Calculated properties

iron palladium (FePd) in R$\bar{3}$m / MACE-MPA-0 (machine-learned potential) (remark: without LO-TO splitting) / highest zone-center phonon: 225 cm-1
ordered KCl$_{0.6}$Br$_{0.4}$ in Immm / PET-OMat-S (machine-learned potential) (remark: without LO-TO splitting) / highest zone-center phonon: 158 cm-1
InNbP$_2$Br$_2$ in Pm / SevenNet-0+D3(BJ) (machine-learned potential) (remark: without LO-TO splitting) / highest zone-center phonon: 381 cm-1
Cd$_2$Zn$_3$S$_3$Se$_2$ in R3m / Stillinger-Weber (force field) (remark: without LO-TO splitting) / highest zone-center phonon: 444 cm-1
BiSbSTe$_2$ in R3m / PET-OMAD-S+D3(BJ) (machine-learned potential) (remark: without LO-TO splitting) / highest zone-center phonon: 208 cm-1
Cd4SSeTe2 in R3m / PBEsol (remark: without LO-TO splitting) / highest zone-center phonon: 265 cm-1
FeNiB in Ima2 / MACE-MPA-0 (machine-learned potential) (remark: without LO-TO splitting) / highest zone-center phonon: 486 cm-1
CoCu in P$\bar{6}$m2 / MEAM (force field) (remark: without LO-TO splitting) / highest zone-center phonon: 230 cm-1